α-cristobalite SiO2(101) with 4.9 single silanols per nm², Y atom (bonded to 15 C, and to O of the surface) of intact adsorbed Y(EtCp)3, coverage 0.61 per nm² by r²SCAN+rVV10 → length of the shortest yttrium–carbon bond 2.66 angstrom, max. Y-C bond distance 2.88 angstrom, Y(adsorbate)-O(surface) bond distance 2.49 angstrom, vertical distance above the highest heavy atom of the adsorbate-free surface 2.4 angstrom